Compound & Symmetry & System & Functional & VBM depth below vacuum [eV] \\
\hline
(11-20)-oriented trigonal InGa2As3 surface & P3m1, No. 156 & d_slab = 6.2 Å & DFT-PBEsol & 5.01 \\
B2NP & R3m & (11-20) surface, 8.6 Å film & PW91 & 4.80 \\
(110)-oriented chalcopyrite silver gallium telluride surface & - & d_slab = 4.5 Å & r²SCAN+D3(BJ) & 5.78 \\
cubic lithium zinc phosphide (LiZnP) & F-43m, No. 216 & (110) face, d_slab = 18.3 Å & r²SCAN+D3(BJ) & 4.18 \\